{"formula": "boron substituted on an Si site at the coincidence interface of tetragonal MoSi2(110) with N-terminated wurtzite-structure AlN(000-1)", "case": "one solute atom per 0.71 nm², matched at 4:9 surface cells, rotated by 0.1°, AlN strained by -2.8% and -3.1%", "xc": "r²SCAN", "remark": "not checked against measurements; an idealized interface, with no sites tried inside the AlN; the fracture surfaces are metastable; the conductor would break within itself first; includes a transfer of charge that parted faces wouldn't have", "ΔE_seg (substitutional site in bulk MoSi2 → AlN fracture surface, < 0 if bound) [eV]": -5.23}